MoN (molybdenum mononitride) [Pnma, #62], B in an interstitial position (B_i), most stable, B replaces an N atom and kicks it out, 1 N around B, host N displaced off lattice sites by r2SCAN meta-GGA → shortest B-N interatomic distance 1.35 Å, B–vacancy distance (vacancy on the nearest ideal N site) 0.36 Å